Computed values

With r²SCAN, against HSE06's band edges, we obtain for interstitial Na in LaAl3O6 (C2/c) a defect's donor level, below the conduction-band bottom of 0.60 eV and a defect's deepest level, from the nearer band edge of 0.60 eV.
With r²SCAN+rVV10, against HSE06's band edges, we obtain for Cl on S's site in InAsS4 (I-4) a defect's donor level, below the conduction-band bottom of 1.54 eV, a defect's acceptor level, above the valence-band top of 1.44 eV and a defect's deepest level, from the nearer band edge of 1.44 eV.
Calculations on a substitutional bismuth impurity at the cadmium site in Cd3BeS4 (I-42m, tetragonal) with r²SCAN, against HSE06's band edges yield a defect's donor level, below the conduction-band bottom of 0.89 eV and a defect's deepest level, from the nearer band edge of 0.89 eV.
Calculations on a carbon interstitial in Mg3BN3 (P4/mmm, tetragonal) with r²SCAN, against HSE06's band edges yield a defect's donor level, below the conduction-band bottom of 0.17 eV and a defect's deepest level, from the nearer band edge of 0.17 eV.
Calculations on interstitial Fe in La2Mo2O9 (P1) with r²SCAN, against HSE06's band edges yield a defect's donor level, below the conduction-band bottom of 0.66 eV and a defect's deepest level, from the nearer band edge of 1.95 eV.
With a hydrogen-like model (on r²SCAN+rVV10's band mass), we obtain for a lithium interstitial in MgHg2CdSe4 (I-42m, tetragonal) (remark: a hydrogen-like estimate) a defect's donor level, below the conduction-band bottom of 0.01 eV and a defect's deepest level, from the nearer band edge of 0.01 eV.
With r²SCAN, against HSE06's band edges, we obtain for a cobalt interstitial in wolframite-type MgMoO4 (P2/c, monoclinic) a defect's donor level, below the conduction-band bottom of 0.38 eV.
Calculations on Co on Sn's site in In4Sn3O12 (P-1) with r²SCAN, against HSE06's band edges yield a defect's donor level, below the conduction-band bottom of 1.48 eV, a defect's acceptor level, above the valence-band top of 2.12 eV and a defect's deepest level, from the nearer band edge of 1.28 eV.
Calculations on Si on As's site in MgSnAsP (I212121) with r²SCAN+rVV10, against HSE06's band edges yield a defect's donor level, below the conduction-band bottom of 1.55 eV, a defect's acceptor level, above the valence-band top of 0.75 eV and a defect's deepest level, from the nearer band edge of 0.75 eV.
With a hydrogen-like model (on r²SCAN's band mass), we obtain for a chlorine interstitial in Bi2O2S (Pnnm, orthorhombic) (remark: a hydrogen-like estimate) a defect's donor level, below the conduction-band bottom of 0.00 eV.
With a hydrogen-like model (on r²SCAN+rVV10's band mass), we obtain for interstitial Li in MgCd3Te4 (P-43m) (remark: a hydrogen-like estimate) a defect's donor level, below the conduction-band bottom of 0.02 eV and a defect's deepest level, from the nearer band edge of 0.02 eV.
Calculations on a substitutional silver impurity at the mercury site in cinnabar-type HgSe with r²SCAN+rVV10, against HSE06's band edges yield a defect's donor level, below the conduction-band bottom of 1.19 eV, a defect's acceptor level, above the valence-band top of 0.24 eV and a defect's deepest level, from the nearer band edge of 0.24 eV.